First-principles data

transition-state theory on HSE06-D3(BJ)//r2SCAN+rVV10 run on amorphous SiO2 film surface with an areal OH density of 4.1/nm², RuO4 adsorbed on a full inhibitor layer of (dimethylamino)trimethylsilane (bound by SiMe3(NMe2) + H* → SiC3H9* + C2H7N; 2.8 per nm²), less one molecule per cell,, 1.45 nm² cell, gas at 10 Pa (remark: not checked against measurements; one patch of a glass that a learned potential made; the slab has a lower form; with estimated vibrations) finished: log10 of the fractional coverage of physisorbed or chemisorbed intact molecules in equilibrium with the gas at 250 °C, not counting reactions = -7.2